First-principles data

TiMo6Co in #12 | PBEsol+DMFT | largest local d moment surviving at long times in the paramagnet: 0.920 μ_B | maximum equal-time d-shell moment: 1.767 μ_B
MgNi3 in P63/mmc, (10-10) surface, 8.9 Å film | PBEsol+DMFT | largest local d moment surviving at long times in the paramagnet: 0.395 μ_B | maximum equal-time d-shell moment: 0.998 μ_B | QP mass enhancement: 2.201
MnFeAl in I4mm | PBEsol+DMFT | largest local d moment surviving at long times in the paramagnet: 0.699 μ_B | maximum equal-time d-shell moment: 2.127 μ_B | QP mass enhancement: 1.854
Nb8Rh in I4/mmm | PBEsol+DMFT | largest local d moment surviving at long times in the paramagnet: 0.093 μ_B | maximum equal-time d-shell moment: 1.741 μ_B | QP mass enhancement: 1.107
Mn3GaVSe8 in #160, Va_Se[0] (next to 3 Mn), 26-atom host supercell | PBEsol+DMFT | largest local d moment surviving at long times in the paramagnet: 3.348 μ_B | maximum equal-time d-shell moment: 3.537 μ_B
half-Heusler TiPtGe in #216, Mo_Ge, 12.5% Mo doping | PBEsol+DMFT | largest local d moment surviving at long times in the paramagnet: 1.110 μ_B | maximum equal-time d-shell moment: 2.080 μ_B
Sc2Ni12P7 in #174, Ta_Sc (15-fold site), 1-in-4 replacement | PBEsol+DMFT | largest local d moment surviving at long times in the paramagnet: 0.058 μ_B | maximum equal-time d-shell moment: 1.004 μ_B
Ti6IrGe2 in #189, V_Ge[0], 27-atom host supercell | PBEsol+DMFT | largest local d moment surviving at long times in the paramagnet: 0.252 μ_B | maximum equal-time d-shell moment: 1.679 μ_B